{"formula": "antifluorite magnesium methanide", "case": "+3% equibiaxial strain in (001)", "xc": "PBEsol", "cell volume per atom [Å^3/atom]": 14.1}
{"formula": "ordered In0.25Ga0.75As", "sg": "I-42m, no. 121", "case": "at 6 gigapascals", "xc": "CHGNet 0.3.0 (machine-learned potential)", "cell volume per atom [Å^3/atom]": 22.9}
{"formula": "Hg2ZnSeTe2", "sg": "Imm2, no. 44", "case": "at 3 gigapascals", "xc": "PET-OMat-S (machine-learned potential)", "cell volume per atom [Å^3/atom]": 30.2}
{"formula": "IrPt4", "sg": "I4/m", "xc": "PBEsol", "cell volume per atom [Å^3/atom]": 14.8}